Simulation summary

C12H28Cl2CuN4O10 (space group P-1) | r2SCAN+rVV10 | average Bader charge of N -1.12 e | average Bader charge of H 0.18 e | average Bader charge of Cu 1.01 e | average Bader charge of C 0.20 e | average Bader charge of O -1.07 e | average Bader charge of Cl 3.30 e
NbVMoO6 (space group C2/c) | r2SCAN+U | average Bader charge of Nb 2.82 e | average Bader charge of V 1.97 e | average Bader charge of Mo 2.43 e | average Bader charge of O -1.20 e
Ir4CuAl5 (space group P4/mmm) | DFT (r2SCAN) | average Bader charge of Ir -2.39 e | average Bader charge of Cu -1.27 e | average Bader charge of Al 2.17 e
KScSn2Cl8 (space group P-1) | r2SCAN+rVV10 | average Bader charge of K 0.87 e | average Bader charge of Sc 2.01 e | average Bader charge of Sn 1.35 e | average Bader charge of Cl -0.70 e
MgCrO3 (space group Pnma) | r2SCAN+U | average Bader charge of Mg 1.77 e | average Bader charge of Cr 2.07 e | average Bader charge of O -1.28 e
FrOs2O6 (space group Fd-3m) | DFT (r2SCAN) | average Bader charge of Fr 0.94 e | average Bader charge of Os 2.51 e | average Bader charge of O -0.99 e
CrMn2Zn (space group Fm-3m) | DFT (r2SCAN) | average Bader charge of Cr 0.11 e | average Bader charge of Mn 0.16 e | average Bader charge of Zn -0.42 e
TbCuW2O8 (space group P-1) | DFT (r2SCAN) | average Bader charge of Tb 2.32 e | average Bader charge of Cu 0.86 e | average Bader charge of W 3.04 e | average Bader charge of O -1.16 e
Ba5Rh2Au2 (space group Cmce) | DFT (r2SCAN) | average Bader charge of Ba 1.10 e | average Bader charge of Rh -1.51 e | average Bader charge of Au -1.24 e
Na3VO2S2 (space group Pbca) | DFT (r2SCAN) | average Bader charge of Na 0.88 e | average Bader charge of V 1.97 e | average Bader charge of O -1.12 e | average Bader charge of S -1.18 e
C7H16N2O4S (space group P-1) | r2SCAN+rVV10 | average Bader charge of C 0.33 e | average Bader charge of H 0.13 e | average Bader charge of O -1.36 e | average Bader charge of N -1.12 e | average Bader charge of S 3.30 e
Co5Ni6Pd (space group Cmmm) | DFT (r2SCAN) | average Bader charge of Co 0.18 e | average Bader charge of Ni -0.08 e | average Bader charge of Pd -0.45 e
V3W3Si2 (space group R32) | DFT (r2SCAN) | average Bader charge of V 0.85 e | average Bader charge of W -0.29 e | average Bader charge of Si -0.85 e
Cs2ZrGe3O9 (space group P63/m) | DFT (r2SCAN) | average Bader charge of Cs 0.89 e | average Bader charge of Zr 2.78 e | average Bader charge of Ge 2.48 e | average Bader charge of O -1.33 e
AlB2-type YSi2 | DFT (r2SCAN) | average Bader charge of Y 1.63 e | average Bader charge of Si -0.81 e
C18H14O2 (space group P-1) | r2SCAN+rVV10 | average Bader charge of C 0.06 e | average Bader charge of H 0.09 e | average Bader charge of O -1.20 e